Calculated properties

| Crystal | Space group | Functional | Result |
|---|---|---|---|
| SrTe₃ | P4̄2₁m | r2SCAN+rVV10 | hull distance 72 meV per atom; crystal binding energy relative to isolated atoms 3.31 eV/atom; volumetric mass density 5.96 g/cm^3; DFT+SOC formation energy -0.943 eV/atom |
| RbHg₂AuCl₈ | P1̄ | r2SCAN+rVV10 | average QTAIM atomic volume of Rb 28.8 Å3; average QTAIM atomic volume of Hg 24.5 Å3; average QTAIM atomic volume of Au 19.0 Å3; average QTAIM atomic volume of Cl 30.6 Å3 |
| Ba₂LaIn₂Sb₄ | C2/m | r2SCAN+rVV10 | optical absorption per unit volume of a small spherical particle in water between 400 and 700 nm 9.7 μm²/μm³; optical absorption per unit volume of a small spherical particle in water between 700 and 1350 nm 4.5 μm²/μm³ |
| Ti₂NbAlB₈ | P6/mmm | r²SCAN | unscreened Drude plasma energy 4.14 eV; minimum unscreened ħω_p over polarizations 3.56 eV; solar absorptance αs (opaque) 41 %; light transmittance τv of a 10 nm layer 19 %; width of the hyperbolic region 0.00 eV; average imaginary part of the interband relative permittivity (800–2500 nm) 38 |
| LiNi₆Si₆ | P6/mmm | r²SCAN | ΔEf -0.46 eV/atom |
| NiZn5 | Amm2 | r²SCAN | ΔEf -0.10 eV/atom |
| HfZnGe₂ | P4/nmm | r²SCAN | DOS at EF with SOC 0.15 per eV per atom |
| MgCuAs | P4/nmm | r²SCAN | K/G 2.23; P-wave velocity VP 5.02 km s⁻¹; transverse elastic wave velocity vt 2.66 km s⁻¹; average sound velocity 2.97 km s⁻¹; Debye temp. 348 K; minimum lattice thermal conductivity 0.89 W/m-K |
| CaEuNCl | R3m | HSE | calculated direct gap Eg^dir 1.41 eV |
| Nd₆PuO₁₂ | R3̄ | r²SCAN | ab-plane hole mass 37 m_0; hole effective mass along [001] 15 m_0 |
| FrRbVSe₃ | C2/m | r2SCAN+rVV10 | shortest V–Se distance 2.27 angstrom; shortest Rb–Se distance 3.43 angstrom; shortest Fr–Se distance 3.62 angstrom |
| Ag₅Ga | C2/m | r²SCAN | average Bader charge of Ag -0.05 e; average Bader charge of Ga 0.27 e |
| Sr₂CuSi₃ | Fmmm | r²SCAN | K0 67 GPa |
| Cu₃Se₂ | R32 | r²SCAN | spontaneous magnetization 0.079 T; spin polarization at the Fermi level -12 % |
| TaNb₂B₄ | Immm | r²SCAN | tantalum electric field gradient (Vzz) -11.8 ×10²¹ V/m²; quadrupole asymmetry parameter for tantalum 0.86; Ta quadrupolar coupling constant CQ (absolute value) 905 MHz; frequency of the uppermost Ta NQR line 179 MHz; niobium electric field gradient (Vzz) -2.24 ×10²¹ V/m²; quadrupole asymmetry parameter for niobium 0.31 |
| CsYCdTe₃ | Cmcm | r2SCAN+rVV10 | shortest Cd–Te distance 2.79 angstrom; shortest Y–Te distance 3.12 angstrom; shortest Cs–Te distance 3.81 angstrom |
| Ti₃O₃N₂ | Cmcm | r²SCAN | nitrogen electric field gradient (Vzz) -0.71 ×10²¹ V/m²; quadrupole asymmetry parameter for nitrogen 0.41; N quadrupolar coupling constant CQ (absolute value) 0.353 MHz; frequency of the uppermost N NQR line 0.301 MHz |
| CrAmCmHfO₆ | F4̄3m | r2SCAN+U | hull distance 172 meV per atom; volumetric mass density 10.76 g/cm^3; net magnetic moment 3 μB per formula unit; DFT+SOC formation energy -3.147 eV/atom |
| YMnCo₄ | F4̄3m | r²SCAN | local magnetic moment on Y -0.26 μ_B; local magnetic moment on Mn 3.95 μ_B; local magnetic moment on Co 1.82 μ_B |
| Ti₃Zn₂Ga₂ | Cmmm | r²SCAN | ΔEf -0.39 eV/atom |
| Ti6Rh2Al | C2/m | r²SCAN | calculated band gap 0.00 eV |
| LaRh₂Al₃ | Cmcm | r²SCAN | occupation n_3p per Al atom 2.0; normalized first moment of the occupied Al 3p projected density of states about EF -3.07 eV |
| La₂MgMnO₆ | C2/m | r2SCAN+U | C11 309 GPa; C12 90.7 GPa; C13 104 GPa; C22 314 GPa; C23 96.0 GPa; C33 295 GPa |
| lonsdaleite-type elemental tin | - | r²SCAN | smallest tin–tin separation d_min 2.84 angstrom |
| LiPuI₃ | P2₁/m | r2SCAN+rVV10 | shortest Li–I distance 2.72 angstrom; shortest Pu–I distance 3.14 angstrom |
| Tm₂SiI₂ | R3̄m | r2SCAN+rVV10 | ΔEf -1.31 eV/atom |
| Zn(NH₃)₂Se₄ | P2₁ | r2SCAN+rVV10 | zinc electric field gradient (Vzz) 1.73 ×10²¹ V/m²; quadrupole asymmetry parameter for zinc 0.48; Zn quadrupolar coupling constant CQ (absolute value) 5.12 MHz; frequency of the uppermost Zn NQR line 1.47 MHz |
| Na₂AgGdBr₆ | C2 | HSE | calculated band gap 4.35 eV |
| SrCa₅Br₁₂ | C2/m | r2SCAN+rVV10 | average Bader charge of Sr 1.58 e; average Bader charge of Ca 1.56 e; average Bader charge of Br -0.78 e |
| Cs₂Li₂PbBr₆ | C2/m | r2SCAN+rVV10 | average QTAIM atomic volume of Cs 41.5 Å3; average QTAIM atomic volume of Li 4.1 Å3; average QTAIM atomic volume of Pb 25.1 Å3; average QTAIM atomic volume of Br 45.9 Å3 |
| MgPd₂Te | P4/mmm | r²SCAN | DOS at EF 0.30 per eV per atom |
| strontium lutetium oxide | Fd3̄m | r²SCAN | G 42.0 GPa; Young's modulus (Y) 113 GPa; Poisson's ratio ν 0.35; volumetric mass density 7.51 g/cm^3; hydrostatic bulk modulus 125 GPa; universal anisotropic index 1.1 |